{"formula": "tetragonal ordered Ta0.5Nb0.5Ru", "sg": "I4/mmm, tetragonal", "case": "7.5 GPa", "xc": "DFT (LDA)", "electronic DOS in a window of about ±0.2 eV centered on the Fermi energy [states/eV per atom]": 1.072, "mean carrier speed at the Fermi energy [10⁵ m/s]": 4.201}
{"formula": "TiSe2", "case": "two-dimensional (2D) nanosheet, +1% in-plane biaxial strain", "xc": "DFT-PBE", "electronic DOS in a window of about ±0.2 eV centered on the Fermi energy [states/eV per atom]": 0.248, "E(ε) − E(0) [meV/atom]": 0.668, "mean in-plane stress (σ_xx + σ_yy)/2 (negative in compression) [N/m]": 0.690}